- gaseous CrBr3, name: chromium tribromide: ωB97X-D3(BJ) distance between the central Cr atom and a coordinating Br atom 2.262 angstrom, θ_Br-Cr-Br 118 degrees